Simulation summary

Crystal, Symmetry, Case, Functional, Remark, Result
a-GaZnO (Ga:Zn = 1:2), -, "Zn atom (neighbours O at 1.94, 1.98 and 2.02 Å; H at 1.60 Å; nearest metal Zn at 2.65 Å; 1.6 Å from the defect) at an O vacancy holding one H (charge -1; as H on metal; the missing O was bonded to 1 Ga and 2 Zn; nearest metals Zn at 1.3 Å, Zn at 2.0 Å, Ga at 2.7 Å, Ga at 3.2 Å and Ga at 3.4 Å)", r2SCAN, "not checked against measurements; a learned potential made the glass; metals trap two of the electrons, and in HSE06 such forms are almost never as stable as charge +1; without the cell's charged background, about 0.2 eV higher per unit of positive charge; with the core hole its sign may differ", initial-state Zn 1s binding-energy shift (relative to its element's mean in the defect-free film) 0.50 eV; initial-state Zn 1s binding-energy shift (relative to the same atom without the defect) 0.33 eV
F-43m BAs with [Se_As] = 2.3×10²¹ cm⁻³ (6.25% of As sites), -, "neutral dopants on a regular lattice, r2SCAN cell of the dopant-free crystal", r2SCAN, not checked against measurements, mean linear lattice strain if the cell were freed 0.096 %; linear lattice strain per dopant density 0.42 Å³; theoretical change in the band gap from the dopants' lattice strain alone 0.003 eV
m-HfO2, -, "N atom occupying an O lattice site next to Cu at an interstitial site, charge 0, on the O site with 4 Hf at 2.14 to 2.25 Å, atom: Cu with 3 O at 1.90 to 2.40 Å, 1 N at 1.92 Å and 5 Hf at 2.56 to 2.83 Å, part of the defect", r²SCAN ΔSCF, "such values missed their lab check, which had only other elements", core-level Cu 2p binding-energy shift (relative to Cu on Hf's site at charge -3) 3.12 eV; initial-state part of the Cu 2p shift (relative to Cu on Hf's site at charge -3) 3.77 eV; final-state (screening) part of the Cu 2p shift (relative to Cu on Hf's site at charge -3) -0.65 eV
RP-phase Sr4Hf3O10, -, "(001) film, -2% epitaxial strain, P21/c phase, ideal RP cell axes, a ≤ b", PBEsol, not checked against measurements; the Ruddlesden-Popper cell can't hold tilts that may lower it, lattice constant a 3.997 Å; lattice constant b 3.997 Å; lattice constant c 29.577 Å; volume per formula unit 236.29 Å³; mean bond angle at the anions that join octahedra 157.5 degrees; largest deviation of a cell angle from 90° 0.2 degrees
Ta(CH3)2(NH)Cl2 adsorbate on an ε-TaN(10-11) slab with N termination, -, -, rev-vdW-DF2, "some starts fell apart, so it may be short-lived", shortest bond from adsorbate Ta to surface N 2.10 Å; shortest bond from adsorbate Ta to surface Ta 3.02 Å; shortest bond from adsorbate Cl to surface Ta 2.47 Å; shortest bond from adsorbate N to surface Ta 2.13 Å; Ta-C bond length within the adsorbate 2.20 Å; longest Ta-Cl bond length within the adsorbate 2.59 Å
monoclinic ZrO2, P21/c, "Cl on O's site next to Y on Zr's site, charge -1, spin 1/2, on the O site with 3 Zr at a mean 2.09 Å, about C1 symmetry, nucleus: Cl with 2 Zr at 2.44 to 2.46 Å, 3 O at 2.62 to 2.75 Å and 1 Y at 2.67 Å, part of the defect, 2.46 Å from the atom with the most spin", r²SCAN on HSE06 geometries, "the sign means little, as η is near 1", quadrupole coupling eQVzz/h of ³⁵Cl -10.7 MHz
protolytic cleavage of a ligand from NbBr5 by (CH3)3CNH2 yielding Nb((CH3)3CNH)Br4 and HBr in the gas phase, -, -, transition-state theory with Eckart tunneling on ωB97M-V//ωB97X-D3(BJ), this method missed its lab check on rates, "log10 of the rate constant in cm³ molecule⁻¹ s⁻¹ (100 °C, high-pressure limit) -20.5; log10 of the rate constant in cm³ molecule⁻¹ s⁻¹ (200 °C, high-pressure limit) -19.5; log10 of the rate constant in cm³ molecule⁻¹ s⁻¹ (300 °C, high-pressure limit) -18.8; log10 of the rate constant in cm³ molecule⁻¹ s⁻¹ (400 °C, high-pressure limit) -18.3"
α-cristobalite SiO2(101) with 4.9 single silanols per nm², -, "gain peak (mostly the O-H stretch of OH bonded to Si) in the infrared difference spectrum (after less before, reacting groups only, field normal to the surface, 20 cm-1 line width) of the step O-HfI3* + H → O-HfI2* + HI (earlier: HfI4 binds at O-H and loses I as HI), 1.6 nm² cell", r²SCAN+rVV10, not checked against measurements; the product may have lower forms, "infrared intensity gained (per cell, as that of one line of the same height) 42 km/mol"
uncovered (0001) face of ruthenium, -, "C atom (bonded to H and 2 C, and to Ru of the surface; one of 3 alike) of intact adsorbed aniline, surface coverage 0.99 nm⁻²", RPBE ΔSCF on r²SCAN+rVV10 geometries, not checked against measurements, "core-level C 1s binding-energy shift (relative to C bonded to H and 2 C in gaseous aniline, a mean over 3 such atoms, after adding the adsorbate-free surface's work function) -0.30 eV"
aqueous reaction H14N6Si4 (SMILES N[Si]1(N)N[SiH2]N[SiH2]N[SiH2]N1) + H3PO4 → Si(NH2)2(OP(O)(OH)2)(NHSiH2NHSiH2NHSiH2NH2), -, "undissociated solutes at 1 mol L⁻¹ in pure water, no explicit solvent molecules", r²SCAN-D4/SMD//B3LYP-D4, checked against only a few measurements, Gibbs energy of reaction at 25 °C -63.6 kJ/mol
amorphous ZrO2 on amorphous Al2O3, -, Zr atom (bonded to 6 O at 2.06 to 2.33 Å and 1 Al at 3.19 Å; 2.3 Å from the defect's centre; 0.6 Å into the amorphous ZrO2 from the interface) at an O vacancy (charge 0; 0.9 Å into the amorphous Al2O3 from the interface) in a stack, r²SCAN ΔSCF on HSE06 geometries, atoms' shifts narrowly missed their lab check; one small model of the interface; includes a wider rearrangement of the stack, core-level Zr 3d binding-energy shift (relative to the same atom without the defect) -0.70 eV
B4 ZnO, -, "Si atom occupying a Zn lattice site next to the O vacancy, overall spin moment 1 μB when the defect charge is +3, 0 μB when it is +2", r2SCAN, one charge is never the lowest (negative U); the pair isn't bound at some charges; such energies were too low in their lab check, vertical emission energy if radiative (electron capture at charge +3) 0.21 eV; vertical photoionization energy (hole release from charge +3) 1.05 eV